Calculated properties

When a Ga atom (bonded to 4 O; 3.65 Å from the defect) at an O vacancy (charge +2; the missing O was bonded to 2 In and 2 Ga; nearest metals In at 2.3 Å, Ga at 2.5 Å, In at 2.6 Å, Ga at 3.0 Å and Ga at 3.3 Å) in amorphous InGaZnO4 of low density (5.53 g/cm³) is calculated with DFT-r2SCAN (remark: such values missed their lab check; a learned potential made the glass), the C_Q (e²qQ/h) of ⁷¹Ga is 22.7 MHz and the quadrupolar asymmetry is 0.86.